optB88-vdW gives monoclinic iridium cobalt silicide (IrCoSi2) in P21 (remark: doubtful: it includes the strain energy of another functional's geometry) a ΔH_f of -0.45 eV per atom. hybrid DFT (HSE06) gives trigonal Sn4Zn2S3Se3 in P3m1 a ΔH_f of -0.45 eV per atom. DFT (r2SCAN) predicts that monoclinic MgV2S4O2 in Cm has a ΔH_f of -1.41 eV per atom. DFT (PBEsol) gives orthorhombic Pb3HgSeTe3 in Amm2 a ΔH_f of -0.30 eV per atom. PET-OMAD-S (machine-learned potential) predicts that orthorhombic titanium niobium tungsten nitride (TiNbW2N4) in Amm2 has a ΔH_f of -1.07 eV per atom. PET-OMAD-S (machine-learned potential) gives tetragonal magnesium yttrium zirconium carbide (MgYZr2C) in P4/mmm a ΔH_f of -0.31 eV per atom. hybrid DFT (HSE06) gives orthorhombic intermetallic Sr2Ag3 in Immm (remark: doubtful: it relaxed to a cell whose proportions differ from the given one's by over 8%) a ΔH_f of -0.25 eV per atom. DFT (PBEsol) gives monoclinic magnesium gallium oxide (MgGa4O7) in C2/c a ΔH_f of -2.06 eV per atom.